DFT results

According to DFT (r2SCAN), the (0001) surface plane of PdPtIn2 (P-3m1) has a specific surface energy of 0.76 J/m2.
At the DFT (r2SCAN) level, Hf5Ge4 (Pnma) shows a bulk modulus B of 138 GPa.
According to HSEsol, LiCaY3GeS4 (Cm) has a magnetization M of 0.00 μB per atom.
At the DFT (r2SCAN) level, Sr23Si8XeO40 (P4) shows a computed electronic band gap of 2.29 eV.
At the DFT (r2SCAN) level, the (010) surface plane of perovskite LaLuO3 shows a specific surface energy of 1.18 J/m2.
At the DFT (r2SCAN) level, the (001) surface of Ta4FeSiB2 (I4/mcm) shows a specific surface energy of 3.01 J/m2.
According to hybrid DFT (HSE06), Zn3Al4O9 (C2/m) has a heat of formation of -2.42 eV/atom.
At the DFT (r2SCAN) level, KBC6H2 (C2/m) shows a particle flatness (Wulff model) of 1.07.
At the DFT (r2SCAN) level, NiTlBi2 (Pnma) shows a heat of formation of -0.02 eV/atom.
According to HSE06, as a correction to r²SCAN+rVV10, the (100) surface of GeWO4 (C2/m) (against: TiO2) has an IP_HSE06 of 4.54 eV and an EA (HSE06) of 3.46 eV.
According to DFT (r2SCAN), the (5-4-13) surface of Fe8Ga (R-3) has a WF of 4.07 eV.
At the DFT (r2SCAN) level, CaIr2O6 (P-31m) (remark: the magnetic order is undecided) shows a magnetization M of 0.00 μB per atom.
At the DFT (r2SCAN) level, the (100) surface plane of SO2 (Aea2) shows an ionization energy of 8.06 eV.
At the DFT (r2SCAN) level, Zr3Si2As4 (P4/nmm) shows a G-modulus of 65 GPa and a Young's modulus of 165 GPa.
According to r²SCAN+U, Ni2TiSi2O8 (Pc) has a G-modulus of 72 GPa and a Young's modulus of 181 GPa.
According to hybrid DFT (HSE06), NiCu6Ge (P4/mmm) has a computed electronic band gap of 0.00 eV.